First-principles data

BeTl2GeTe4 (I-42m), I-42m order with 33% unlike pairs by DFT-LDA (remark: doubtful: it includes the strain energy of another functional's geometry) → energy relative to the I-42m order with 100% unlike pairs 29.35 meV/atom
sodium zinc tin selenide Na2ZnSnSe4 (Fmm2) by DFT-LDA (remark: doubtful: it includes the strain energy of another functional's geometry) → energy relative to the I-42m order with 100% unlike pairs 16.33 meV/atom
K2CdSiTe4 (Fmm2) by sX-LDA (remark: doubtful: it includes the strain energy of another functional's geometry) → energy relative to the I-42m order with 100% unlike pairs 30.76 meV/atom